First-principles data

1. NbMo5 (space group C2/m, no. 12), neutral molybdenum on the niobium site (Mo_Nb), 36-atom cell: r²SCAN mean outward relaxation of the nearest neighbours around the defect -0.021 Å, largest host-atom relaxation distance 0.023 Å
2. TaWMo2C4 (space group P3m1), (11-20) surface, 4.4 Å film: PBEsol N(E) within ~0.2 eV of EF 0.662 states/eV per atom
3. Sc3Zr, slab model of the (0001) surface, about 8 Å thick, with Hf for the outermost Sc: r²SCAN N(E) within ~0.2 eV of EF 1.742 states/eV per atom
4. KMnVF6(11-20) (space group P312, no. 149), 5.5 Å film: PBEsol ionisation energy 3.90 eV
5. BiSeI (space group Pnma), (010) surface, 8.5 Å film: LDA ionisation energy 6.01 eV [expt.: BiSeI (Pnma): ionisation energy = 6.3 eV (approximate, BiOI contamination on sample surface)]
6. Ba9SrCa2 (space group P4/mmm), neutral O interstitial, 24-atom cell: PBEsol N(E) within ~0.4 eV of EF 1.343 states/eV per atom
7. ordered YAgSe0.25S0.75Te (space group Pm, no. 6): PBEsol B0 64 GPa
8. FeCoPd4(101) (space group P4/mmm, no. 123), 10.5 Å film: PBEsol net magnetization 1.08 μ_B/atom
9. β-Ti3Au (space group Pm-3n), Ir substituting for Au, 1 in 8: LDA N(E) within ~0.4 eV of EF 1.170 states/eV per atom
10. V5Mo (space group P-3m1, no. 164), niobium at the vanadium position (Nb_V) (site 1 of 3), 1 in 30: HSE06 (remark: doubtful: it relaxed to a cell whose proportions differ from the given one's by over 8%) N(E) within ~0.4 eV of EF 0.899 states/eV per atom
11. Hf3Ti3TeS5Se6 (space group P31m, no. 157), middle pair: HSE06+D3(BJ) (remark: doubtful: it includes the strain energy of another functional's geometry) pair interaction energy (negative = attractive) -0.479 eV
12. Ti2TaNi2Al5 (space group P4/mbm, no. 127): EAM (force field) (remark: doubtful: it relaxed to a cell whose proportions differ from the given one's by over 8%) volume 16.1 Å^3/atom